Simulation summary

- a-In-Ga-O (cation ratio In:Ga = 1:5), O atom (bonded to 2 In and 2 Ga at 1.91 to 2.36 Å), pristine, quenched model 4: DFT-r2SCAN (remark: such values missed their lab check; a learned potential made the glass; the sign means little, as η is near 1) ¹⁷O quadrupole coupling constant (C_Q) -1.61 MHz, electric-field-gradient (EFG) asymmetry η 0.90
- amorphous In-Ga-Zn oxide (In:Ga:Zn = 3:2:1), O atom (bonded to 4 In; 3.83 Å from the defect) at interstitial H (charge -1; as a hydroxyl; nearest metals Ga at 2.3 Å, In at 2.3 Å, In at 2.6 Å, In at 2.9 Å and Ga at 2.9 Å): LAK on r²SCAN geometries (remark: such values missed their lab check; a learned potential made the glass; it may ionize in a larger cell; metals trap two of the electrons, and in HSE06 such forms are almost never as stable as charge +1) ¹⁷O quadrupole coupling constant (C_Q) -2.00 MHz
- a-In-Ga-O (cation ratio In:Ga = 1:2), O atom (bonded to 1 In and 3 Ga at 1.88 to 2.53 Å), pristine, quenched model 8: HSE06 on r²SCAN geometries (remark: such values missed their lab check; a learned potential made the glass) ¹⁷O quadrupole coupling constant (C_Q) 3.62 MHz
- amorphous InGaZnO_x (In/Ga/Zn molar ratio 2/3/1), O atom (bonded to 2 In and 1 Ga at 1.84 to 2.18 Å), pristine, quenched model 8: DFT-r2SCAN (remark: such values missed their lab check; a learned potential made the glass) ¹⁷O quadrupole coupling constant (C_Q) 4.80 MHz, electric-field-gradient (EFG) asymmetry η 0.80
- a-Ga-Zn-O (cation ratio Ga:Zn = 1:5), O atom (bonded to 1 Ga and 3 Zn; 3.71 Å from the defect) at an O vacancy with one H 2.3 Å away (charge -1; as H on metal; the missing O was bonded to 1 Ga and 3 Zn; the metals nearest to the vacant site are Zn at 1.3 Å, Ga at 1.5 Å, Zn at 2.0 Å, Zn at 2.4 Å and Zn at 3.5 Å): LAK on r²SCAN geometries (remark: such values missed their lab check; a learned potential made the glass; metals trap two of the electrons, and in HSE06 such forms are almost never as stable as charge +1; the sign means little, as η is near 1) ¹⁷O quadrupole coupling constant (C_Q) -1.99 MHz
- a-In-Zn-O (cation ratio In:Zn = 1:5), O atom (bonded to 4 Zn; 3.79 Å from the defect) at interstitial H (charge +1; as a hydroxyl; nearest metals Zn at 2.3 Å, Zn at 2.4 Å, Zn at 2.8 Å, Zn at 2.8 Å and Zn at 2.8 Å): LAK on r²SCAN geometries (remark: such values missed their lab check; a learned potential made the glass) ¹⁷O quadrupole coupling constant (C_Q) 1.81 MHz
- a-In-Zn-O (cation ratio In:Zn = 5:1), O atom (neighbours In at 2.03 Å (which has 5 O), In at 2.07 Å (5 O), In at 2.13 Å (5 O); 3.86 Å from the defect) at an O vacancy with one H 2.3 Å away (charge -1; as H on metal; the missing O was bonded to 1 In and 2 Zn; the metals nearest to the vacant site are Zn at 1.5 Å, Zn at 1.6 Å, In at 1.8 Å, In at 3.0 Å and In at 3.7 Å): LAK on r²SCAN geometries (remark: such values missed their lab check; a learned potential made the glass; it may ionize in a larger cell; metals trap two of the electrons, and in HSE06 such forms are almost never as stable as charge +1) ¹⁷O quadrupole coupling constant (C_Q) 4.99 MHz, electric-field-gradient (EFG) asymmetry η 0.15
- amorphous InGaZnO_x (In/Ga/Zn molar ratio 1/4/1), O atom (bonded to 1 In and 2 Ga; 3.94 Å from the defect) at interstitial H (charge +1; as a hydroxyl; nearest metals Zn at 2.4 Å, Ga at 2.5 Å, Ga at 2.5 Å, In at 2.7 Å and In at 2.8 Å): HSE06 on r²SCAN geometries (remark: such values missed their lab check; a learned potential made the glass) ¹⁷O quadrupole coupling constant (C_Q) 6.46 MHz
- amorphous In-Ga-Zn oxide (In:Ga:Zn = 5:1:3), O atom (neighbours Zn at 1.90 Å (which has 4 O), In at 2.07 Å (5 O), In at 2.11 Å (5 O); 2.89 Å from the defect) at an O vacancy (charge +2; the missing O was bonded to 3 In and 1 Zn; nearest metals Zn at 2.1 Å, In at 2.5 Å, In at 2.6 Å, In at 2.8 Å and Zn at 3.1 Å): LAK on r²SCAN geometries (remark: such values missed their lab check; a learned potential made the glass; includes a lasting rearrangement of the glass) ¹⁷O quadrupole coupling constant (C_Q) 4.12 MHz, electric-field-gradient (EFG) asymmetry η 0.39
- amorphous Ga-Zn oxide (Ga:Zn = 1:1), O atom (bonded to 1 Ga and 2 Zn; 3.18 Å from the defect) at an O vacancy holding one H (charge -1; as H on metal; the missing O was bonded to 1 Ga and 2 Zn; nearest metals Ga at 1.7 Å, Zn at 2.0 Å, Zn at 2.3 Å, Zn at 2.8 Å and Ga at 3.6 Å): HSE06 on r²SCAN geometries (remark: such values missed their lab check; a learned potential made the glass; it may ionize in a larger cell; metals trap two of the electrons) ¹⁷O quadrupole coupling constant (C_Q) 5.17 MHz
- amorphous InGaZnO_x (In/Ga/Zn molar ratio 2/1/3), O atom (bonded to 1 In and 2 Zn; 3.66 Å from the defect) at interstitial H (charge +1; as a hydroxyl; nearest metals Zn at 2.6 Å, Ga at 2.8 Å, In at 2.8 Å, In at 2.8 Å and Ga at 2.9 Å): LAK on r²SCAN geometries (remark: such values missed their lab check; a learned potential made the glass; includes a lasting rearrangement of the glass) ¹⁷O quadrupole coupling constant (C_Q) 4.63 MHz
- a-In-Ga-O (cation ratio In:Ga = 3:1), O atom (bonded to 1 In and 2 Ga at 1.87 to 2.27 Å), pristine, quenched model 5: HSE06 on r²SCAN geometries (remark: such values missed their lab check; a learned potential made the glass) ¹⁷O quadrupole coupling constant (C_Q) -4.31 MHz